According to r2SCAN meta-GGA, a Ga atom (neighbours O at 1.84, 1.84 and 1.86 Å; nearest metal In at 2.87 Å; 1.82 Å from the defect) with the most spin in its sphere at an O vacancy (charge +1; the missing O was bonded to 3 In and 1 Ga; nearest metals Ga at 1.8 Å, In at 2.3 Å, In at 2.6 Å, In at 2.7 Å and In at 3.7 Å) in amorphous mixed oxide of indium, gallium and zinc in the atomic proportions 3:2:1 (remark: not checked against measurements; a learned potential made the glass; this method's Ga and In couplings were 30 to 70% too small in two measured radicals; the isotropic part lacks core polarization; this form is never the stable one in HSE06) has an isotropic ⁶⁹Ga hyperfine coupling of 1822 MHz, a principal ⁶⁹Ga hyperfine value (smallest in size) of 1761 MHz, a principal ⁶⁹Ga hyperfine value (middle in size) of 1762 MHz and a principal ⁶⁹Ga hyperfine value (largest in size) of 1941 MHz.
At the HSE06 on r2SCAN geometries level, aluminium arsenide [F4̄3m, #216] (in tension along [100], other stresses relaxed) (remark: the same calculation in r2SCAN missed its lab check) shows an ideal tensile strength (estimated at r2SCAN's peak strain) of 26.3 GPa.
According to HISS, N in an interstitial position next to H in an interstitial position in 4H-carborundum (net spin 1 μB at charge +1 and 0 μB at charge 0) (remark: such values missed their lab check) has a vertical emission energy if radiative (electron capture at charge +1) of 2.30 eV, a vertical photoionization energy (electron release from charge 0) of 3.43 eV, a vertical emission energy if radiative (hole capture at charge 0) of 0.25 eV and a vertical photoionization energy (hole release from charge +1) of 1.38 eV.
At the HSE06 band edges on the r2SCAN+rVV10 line-up level, the short-circuited CoSi₂/o-ZrO₂/CoSi₂ heterostructure (polar Pca2_1 phase, Si-terminated electrodes, all layers (001)-oriented) (8 cation planes thick, fluorite-type CoSi2 strained to fit the film, abrupt single-domain model, polarization counted from cubic fluorite) (remark: this method missed its lab check) shows an electron barrier (interface that the polarization points away from) of 1.80 eV, an electron barrier (interface that the polarization points toward) of 1.77 eV, a hole barrier (interface that the polarization points away from) of 3.72 eV and a hole barrier (interface that the polarization points toward) of 3.75 eV.
According to harmonic transition-state theory on RPBE//rev-vdW-DF2, CHCCHCCCH* + O* → CHCCCHCC* + OH* on Ru(101̄1) has a log10 of the forward rate constant in s⁻¹ (200 °C, per site at unit coverages) of -2.6, a log10 of the forward rate constant in s⁻¹ (300 °C, per site at unit coverages) of 0.2, a log10 of the forward rate constant in s⁻¹ (400 °C, per site at unit coverages) of 2.1 and a log10 of the backward rate constant in s⁻¹ (300 °C, per site at unit coverages) of 4.2.
At the RPBE//rev-vdW-DF2 level, CHCCO/Cu(111) (remark: the same calculation in rev-vdW-DF2 missed its lab check) shows a formation energy (against CH4(g), H2O(g) and H2(g)) of 6.71 eV.
According to r2SCAN meta-GGA, wurtzite AlN co-doped with Zn (25% of cation sites) and Ti (25% of cation sites) (stress-free, one quasi-random Al24Zn12Ti12N48 cell, single domain) (remark: the same calculation in r2SCAN+rVV10 missed its lab check) has a piezoelectric constant d33 of 8.7 pm/V, a piezoelectric constant d31 of -3.4 pm/V, a piezoelectric constant d15 of -2.2 pm/V and a piezoelectric constant d33,f of a clamped film (along c) of 5.56 pm/V.
According to harmonic transition-state theory on optB88-vdW//rev-vdW-DF2, the reaction Mo((CH3)3CN)2(N(CH3)2)2* + H* → Mo((CH3)3CN)2(N(CH3)2)* + HN(CH3)2* on Mo(110) precovered with 9.1 H per nm² (1.75 nm² cell) (remark: the same calculation in rev-vdW-DF2 missed its lab check on clean surfaces' barriers; the barrier may be too low, as DFT didn't follow the whole path; DFT didn't follow the whole path; may be too fast, as any rise to the separated fragments isn't counted) has a log10 of the forward rate constant in s⁻¹ (200 °C, per site at unit coverages) of -1.3, a log10 of the forward rate constant in s⁻¹ (300 °C, per site at unit coverages) of 1.3 and a log10 of the forward rate constant in s⁻¹ (400 °C, per site at unit coverages) of 3.2.
At the HSE06 on r2SCAN geometries level, Ge_Sb at the (111) CTB in gallium(III) antimonide [F4̄3m, #216] (a rotation twin, charge -1) (remark: not checked against measurements) shows a segregation energy (on the site nearest the fault plane, negative if bound, from the side of the polar fault on which the guest's energy is lower) of 0.031 eV and a segregation energy (on the lowest site near the fault, negative if bound, from the side of the polar fault on which the guest's energy is lower) of 0.001 eV.
At the scalar-relativistic r2SCAN level, the Pd + Sb system (two neutral atoms in free space) (lowest electronic state found, positive if the Sb end is positive) shows a dipole moment (0.35 Å apart) of -1.99 D, a dipole moment (0.4 Å apart) of -2.38 D, a dipole moment (0.45 Å apart) of -2.39 D, a dipole moment (0.5 Å apart) of -3.13 D, a dipole moment (0.6 Å apart) of 1.91 D and a dipole moment (0.7 Å apart) of 1.31 D.
At the DFT-LDA level, vacancy-compensated Sr-doped Pca2₁ HfO₂, Sr on 3.12% of cation sites and vacancies on 1.56% of O sites ((111) film at 0% biaxial strain, one quasi-random Hf31SrO63 cell, single domain, axis 1 the long one and 3 along the polarization as counted from fluorite) (remark: not checked against measurements) shows an elastic constant C44 of 92 GPa, an elastic constant C55 of 93 GPa and an elastic constant C66 of 129 GPa.
At the RPBE//rev-vdW-DF2 level, the dissociation of adsorbed H₂ into 2 H adatoms on Ir(111) with CH₂CHCH₂ preadsorbed at 2.9 nm⁻² (1.03 nm² cell) (remark: the saddle is mainly another motion than the bond's breaking) shows an activation barrier from the adsorbed reactant of 0.24 eV, a reverse activation barrier from the separately adsorbed products of 0.85 eV and an energy of the transition state relative to the gas-phase reactant of 0.32 eV.
At the r2SCAN ΔSCF level, substitutional B on the Si site in sinoite (disilicon dinitride oxide) (charge -1, atom: O with 1 B at 1.48 Å and 1 Si at 1.60 Å, 1.5 Å from the defect) (remark: such values missed their lab check) shows a core-level O 1s binding-energy shift (relative to the perfect crystal) of -1.56 eV, an initial-state part of the O 1s shift (relative to the perfect crystal) of -1.42 eV and a final-state (screening) part of the O 1s shift (relative to the perfect crystal) of -0.14 eV.
According to PBE0-D3(BJ)//ωB97X-D3(BJ), vapor-phase Bi(SH)₃ splitting into neutral Bi(SH)₂ and SH fragments (remark: not checked against measurements) has a bond dissociation energy at 0 K of 2.33 eV.
According to HSE06 hybrid DFT, a vacancy of Sb in free-standing monolayer antimonene (buckled honeycomb) (remark: a charge is only barely stable) has a most stable charge with Fermi level in mid gap of 0.00 e, a highest stable charge of 1 e and a lowest stable charge of -1 e.
At the r2SCAN+rVV10//rev-vdW-DF2 level, the reaction IrF6* + AlCl3* → IrF5* + AlCl3F* on Al/Ir-terminated IrAl(110) (remark: the same calculation in rev-vdW-DF2 missed its lab check; the surface itself rearranges; only an estimate, as no saddle converged) shows an activation barrier from the separately adsorbed reactants of 0.33 eV.